First-principles data

GdNb3Te6 in Cm by r²SCAN -> ΔHf -0.77 eV per atom
CoPRe in Pnma, no. 62, spin polarization neglected by r²SCAN -> ΔHf -0.28 eV per atom
MnAu4 in I4/m by PBE -> calculated energy gap 0.00 eV
LaNiO3 in Pnma, no. 62 by r²SCAN -> net spin moment 0.20 μB/atom
Ca12Pt7 in Im-3, no. 204 by r²SCAN -> V/N 27.0 Å³ per atom
Cu2FeHfS4 in P-4m2, no. 115 by r²SCAN -> V/N 19.4 Å³ per atom
BaZn in Pm-3m, no. 221 by r²SCAN -> ΔHf -0.16 eV per atom
BaBr3Cs in Pnma, no. 62 by r2SCAN+rVV10 -> theoretical density 3.85 g cm⁻³, decomposition energy ΔEd (compound minus competing phases) 69 meV/atom, cohesive energy of the solid 3.78 eV per atom; vs measured: BaBr3Cs (phase not stated): density 3.8 g/cm³ (single crystal, Eu-doped)
HfMn3Rh4 in Cmmm, no. 65 by r²SCAN -> highest magnetic moment on any atom 3.94 Bohr magnetons, magnetisation μ0M 1.34 T, modulus of the electron spin polarization P(EF) 43 %, energetic preference for ferromagnetism over the lowest-lying alternative ordering 26 meV per magnetic atom
NiPtY2 in Pmc21, no. 26 by r²SCAN -> B0 96 GPa
Mn2PtO6 in C2/m by LDA -> net spin moment 0.00 μB/atom
AgUCl4 in P3 by r2SCAN+rVV10 -> net spin moment 0.17 μB/atom
GaLiO4V in C2/c, no. 15 by r2SCAN+U -> highest magnetic moment on any atom 0.80 Bohr magnetons, magnetisation μ0M 0.00 T, energetic preference for ferromagnetism over the lowest-lying alternative ordering -7 meV per magnetic atom
F6ScTl3 in Fm-3m, no. 225 by r2SCAN0 -> V/N 19.5 Å³ per atom
MnOsRu in Amm2, no. 38 by r²SCAN -> highest magnetic moment on any atom 3.23 Bohr magnetons, magnetisation μ0M 0.00 T, modulus of the electron spin polarization P(EF) 0.0 %, energetic preference for ferromagnetism over the lowest-lying alternative ordering -198 meV per magnetic atom
Cu4Pd4Pt3 in C2/m, no. 12 by r²SCAN -> average energy of the filled Cu d states -2.21 eV